Computed values

hafnon (HfSiO4), +1.5% (001) biaxial strain by DFT-PBEsol → energy relative to the unstrained cell 5.803 meV/atom, mean in-plane stress, positive in tension 5.575 GPa
orthorhombic Cs2AgAs (Cmcm, #63), +4.5% (001) biaxial strain by DFT-PBEsol → energy relative to the unstrained cell 12.87 meV/atom, mean in-plane stress, positive in tension 1.184 GPa
tetragonal Cs3Ag2Cl2Br3 (I4/mmm, #139), -2% uniaxial deformation along [110] by rev-vdW-DF2 → energy relative to the unstrained cell 1.675 meV/atom, uniaxial stress, positive in tension -0.738 GPa
triclinic K3ZnF6 (P-1, #2), +3% (001) biaxial strain, out-of-plane dimension fixed by PET-MAD-S 1.6 (machine-learned potential) → energy relative to the unstrained cell 7.406 meV/atom, mean in-plane stress, positive in tension 2.243 GPa
orthorhombic Rb2K3AgO2Te (Pmm2, #25), +1% (100) biaxial strain by DFT-PBEsol → energy relative to the unstrained cell 0.991 meV/atom, mean in-plane stress, positive in tension 0.503 GPa
rhombohedral Zn4S3Te (R3m, #160), -4.5% strain along the [0001] axis, no transverse cell relaxation by DFT-PBEsol → energy relative to the unstrained cell 18.01 meV/atom, uniaxial stress, positive in tension -6.140 GPa
Mg2SeTe (P4/mmm), +2.25% shear strain between [100] and [001] by MS2 → energy relative to the unstrained cell 1.364 meV/atom, shear stress 0.835 GPa
rhombohedral InGa6P5As2 (R3m, #160), -1.5% uniaxial deformation along [11-20] by DFT-r2SCAN → energy relative to the unstrained cell 2.023 meV/atom, uniaxial stress, positive in tension -2.008 GPa
K4SiGeP4 (I222), +1% uniaxial strain along [001] by PET-MAD-S 1.6+D3(BJ) (machine-learned potential) → energy relative to the unstrained cell 0.418 meV/atom, uniaxial stress, positive in tension 0.473 GPa
SrTiF6 (R-3m), -1.5% biaxial strain in the (0001) plane by DFT-PBEsol → energy relative to the unstrained cell 2.574 meV/atom, mean in-plane stress, positive in tension -2.259 GPa
cubic MgTiIrAl (F-43m, #216), +1.6% (001) biaxial strain by DFT-PBEsol → energy relative to the unstrained cell 3.915 meV/atom, mean in-plane stress, positive in tension 2.714 GPa
zinc-blende CdTe, +2.25% [110]/[001] shear strain by DFT (LDA) → energy relative to the unstrained cell 1.145 meV/atom, shear stress 0.500 GPa
α-Zn2V2O7 (C2/c, #15), -0.5% uniaxial deformation along [001] by r2SCAN+rVV10 → energy relative to the unstrained cell 0.115 meV/atom, uniaxial stress, positive in tension -0.523 GPa
orthorhombic CdHg4Se3Te2 (Imm2, #44), +1.6% (001) biaxial strain by DFT-r2SCAN → energy relative to the unstrained cell 1.745 meV/atom, mean in-plane stress, positive in tension 0.553 GPa
In5PAs4 (I-4m2), +2.4% biaxial strain in the (001) plane by SOGGA11 → energy relative to the unstrained cell 4.738 meV/atom, mean in-plane stress, positive in tension 1.157 GPa
orthorhombic Ba4SeTe3 (Cmmm, #65), +0.8% (001) biaxial strain by SevenNet-0 (machine-learned potential) → energy relative to the unstrained cell 0.296 meV/atom, mean in-plane stress, positive in tension 0.143 GPa